Computed values

Crystal  System  Functional  Remark  Result
an O vacancy in amorphous In-Ga-Sn-Zn oxide (In:Ga:Sn:Zn = 2:1:1:2)  mean over sites, Fermi level at the conduction band minimum, against ½O2  r2SCAN meta-GGA  a learned potential made the glass; not checked against measurements  formation energy at charge +2 2.58 eV
atomic Ti adsorbed on Al-terminated γ-TiAl(110) precovered with 15.3 Al per nm²  1.37 nm² cell  optB88-vdW//rev-vdW-DF2  the same calculation in rev-vdW-DF2 missed its lab check on clean surfaces  formation energy against Ti(s) 0.73 eV; E_ads − E_ads(clean surface), positive if weaker 0.16 eV
interstitial O near the interface of amorphous Al2O3 on amorphous SiO2  5.5 Å into the amorphous SiO2 from interface 1, bonded to 2 Si at charge +1, bonded to 2 Si at charge -2, Fermi level at the VBM of amorphous Al2O3, against O2 molecules  HISS  one site in one model; includes a wider rearrangement of the stack; the defect moves or rebonds away from this site; its depth differs with its charge; not checked against measurements  formation energy of the defect with charge q = -1 4.04 eV
CH₃CCCCH₂* on Al/Rh-terminated RhAl(110) precovered with 15.8 Al*/nm²  1.01 nm² cell  rev-vdW-DF2  this method missed its lab check on clean surfaces; the surface itself rearranges  formation energy with CH₄(g) and H₂(g) as reference states 5.96 eV; E_ads − E_ads(clean surface), positive if weaker 0.13 eV
amorphous indium zinc oxide (In:Zn = 2:1 in atomic ratio) with interstitial chlorine  at a site where it rests at charge -1 as a chloride ion, with Cl bonded to Zn at 2.51 Å, In at 2.63 Å, In at 2.71 Å, Fermi level at the conduction band minimum, against ½Cl2  HSE06 (relaxed in HSE06)  a learned potential made the glass; not checked against measurements; one site in one model; the glass itself moved as HSE06 relaxed it  formation energy at charge -1 -0.35 eV
Ni(tmeda) adsorbed on Si-terminated NiSi2(111) precovered with 15.6 Ni per nm²  1.15 nm² cell, tmeda: tetramethylethylenediamine  rev-vdW-DF2  this method missed its lab check on clean surfaces  E_f (vs. Ni(s), CH₄(g), NH₃(g), H₂(g)) 4.23 eV; E_ads − E_ads(clean surface), positive if weaker 0.37 eV
SiI₂CH₃ adsorbed on the (110) facet of tetragonal-phase MoSi₂ terminated by molybdenum and silicon  -  RPBE//rev-vdW-DF2  the same calculation in rev-vdW-DF2 missed its lab check  energy of formation from CH₄(g), SiH₄(g), HI(g) and H₂(g) -2.21 eV
SiCl adsorbed on the Si-terminated NbSi₂(101̄2) surface pre-covered by 3.9 N nm⁻²  1.53 nm² cell  RPBE//rev-vdW-DF2  the same calculation in rev-vdW-DF2 missed its lab check on clean surfaces; the surface itself rearranges; the layer has a lower arrangement that the search missed; the search may have missed a lower arrangement of the layer  formation energy relative to SiH₄(g), HCl(g) and H₂(g) -1.05 eV; E_ads − E_ads(clean surface), positive if weaker 0.11 eV
interstitial H near the interface of Si3N4 on Si(111)  0.6 Å into the amorphous Si3N4 from interface 1, bonded to 1 N at charge +1, bonded to 1 Si at charge -1, Fermi level at the VBM of Si, against H2 molecules  HSE06 hybrid DFT  one site in one model; not checked against measurements  formation energy of the defect with charge q = +1 -0.42 eV; formation energy of the defect with charge q = -1 1.82 eV
interstitial hydrogen near the interface between amorphous La₂O₃ and the underlying amorphous HfO₂  0.7 Å into the amorphous La2O3 from interface 1, bonded to 1 O at charge +1, bonded to 1 Hf + 2 La at charge -1, Fermi level at the VBM of amorphous La2O3, against H2 molecules  HSE06 hybrid DFT  one site in one model; not checked against measurements  formation energy of the defect with charge q = 0 2.30 eV
interstitial Cl in amorphous In-Ga-Zn oxide (In:Ga:Zn = 3:2:1)  at a site where it rests at charge -1 as a chloride ion, with Cl bonded to In at 2.60 Å, In at 2.85 Å, Fermi level at the conduction band minimum, against ½Cl2  r2SCAN meta-GGA  a learned potential made the glass; not checked against measurements; one site in one model; includes a lasting rearrangement of the glass  formation energy at charge -1 -0.63 eV
SiHI2 adsorbed on Ru/Si-terminated CsCl-type RuSi(110) precovered with 12.3 O per nm²  0.97 nm² cell  RPBE//rev-vdW-DF2  the same calculation in rev-vdW-DF2 missed its lab check on clean surfaces; the surface itself rearranges; the layer rearranges into a lower form than its reference; the search may have missed a lower arrangement of the layer; may include a further rebuilding of the surface  formation energy relative to HI(g), SiH₄(g) and H₂(g) -0.33 eV; E_ads − E_ads(clean surface), positive if weaker 1.82 eV
Ta(CH₃)₃Cl on C₂H₅-covered, Al-terminated Al₃Ta(110) (C₂H₅ coverage 2.9 nm⁻²)  1.4 nm² cell  optB88-vdW//rev-vdW-DF2  the same calculation in rev-vdW-DF2 missed its lab check on clean surfaces  E_f (vs. Ta(s), CH₄(g), HCl(g), H₂(g)) 0.20 eV; E_ads − E_ads(clean surface), positive if weaker 0.20 eV
Ir(PF3) adsorbed on Si-terminated IrSi(011) (axes b < a < c) precovered with 10.2 P per nm²  1.57 nm² cell  optB88-vdW//rev-vdW-DF2  the same calculation in rev-vdW-DF2 missed its lab check on clean surfaces  E_f (vs. Ir(s), HF(g), PH₃(g), H₂(g)) -2.91 eV; E_ads − E_ads(clean surface), positive if weaker -0.33 eV
atomic H adsorbed on Si-terminated tetragonal WSi₂(112) precovered with 9.6 CO per nm²  1.24 nm² cell  r²SCAN+rVV10//rev-vdW-DF2  the same calculation in rev-vdW-DF2 missed its lab check on clean surfaces; the surface itself rearranges; the layer rearranges into a lower form than its reference; the search may have missed a lower arrangement of the layer; may include a further rebuilding of the surface; the layer is metastable  ΔE_form, H₂(g) reference 2.00 eV; E_ads − E_ads(clean surface), positive if weaker 2.69 eV
In on P's site near the interface of Al2O3 on In-terminated InP(001)  4.7 Å into the InP from interface 2, the lower cation-terminated (001) face of InP against Al2O3, at a site bonded to 4 In, Fermi level at the VBM of InP, against tetragonal In and black P  HSE06 hybrid DFT  one site in one model; includes a wider rearrangement of the stack; not converged with the cell's size; a hybrid's energy for a metal is a doubtful reference; not checked against measurements  formation energy of the defect with charge q = +4 0.99 eV; formation energy of the defect with charge q = +3 1.28 eV